First-principles data

Compound & Space group & Functional & Energy of formation [eV/atom] & lab value \\
\hline
LaB$_{2}$C$_{2}$ & P4/mbm & DFT (r2SCAN) & -0.52 & - \\
Cu$_{3}$SnO$_{4}$ & C2/m & r2SCAN+U & -1.13 & - \\
Si3H4 & I-42d & DFT (r2SCAN) & 0.05 & - \\
Ga$_{2}$GeSe & Pna2$_{1}$ & hybrid DFT (HSE06) & -0.34 & - \\
RbAu$_{3}$S$_{2}$ & P$\bar{3}$m1 & DFT (r2SCAN) & -0.53 & - \\
CsK$_{3}$Fe$_{4}$Si$_{4}$O$_{16}$ & P2$_{1}$ & r2SCAN+U+rVV10 & -2.42 & - \\
wurtzite GaN & P63mc & DFT (r2SCAN) & -0.63 & formation enthalpy -37.7 kcal/mol (N2 equilibrium pressure) \\
LiGaP2S6 & #146 & DFT (r2SCAN) & -0.63 & - \\
YCo$_{4}$Sn$_{3}$Sb$_{9}$ & R3 & r2SCAN+rVV10 & -0.22 & - \\
rhombohedral BaTiO$_{3}$ & R3m & r2SCANh & -3.43 & BaTiO3 (P4mm): formation enthalpy -1659.8 kJ/mol (298 K) \\
CdAl$_{2}$GeN$_{4}$ & Pmn2$_{1}$ & r2SCAN+rVV10 & -0.90 & - \\
Rb$_{2}$MgCl$_{4}$ & Pnma & DFT (r2SCAN) & -2.20 & - \\
Mg3BeS4 & P-43m & HSEsol & -1.43 & - \\
TaReP2 & P-6m2 & DFT (r2SCAN) & -0.56 & - \\
W5Ge3 & I4/mcm & DFT-PBEsol & 0.30 & - \\
RbBa$_{2}$AlTe$_{4}$ & Pnma & r2SCAN+rVV10 & -1.49 & - \\
Mg$_{2}$InB$_{2}$ & R$\bar{3}$m & DFT (r2SCAN) & -0.13 & - \\
Pt$_{3}$Al$_{5}$Ge & P3m1 & DFT (r2SCAN) & -0.88 & - \\
Mo$_{4}$P$_{3}$Te$_{2}$ & R3m & optB88-vdW & -0.46 & - \\
HBO2 & P1 & DFT (r2SCAN) & -1.95 & (HBO2)3 (orthorhombic, Pnma): formation enthalpy -2368 kJ/mol \\
FePdS & P2$_{1}$/m & DFT (r2SCAN) & -0.19 & - \\
AlMoO$_{4}$ & C2/m & hybrid DFT (HSE06) & -2.42 & - \\
RbLi2I3 & Pmn21 & r2SCAN+rVV10 & -1.44 & - \\
Sc$_{2}$Sb$_{3}$Te & P4mm & DFT (r2SCAN) & -0.74 & - \\